First-principles data

At the r2SCAN level, Sc₅Co₄Pt (P4/mmm, no. 123) shows a V/N of 16.0 A^3/atom.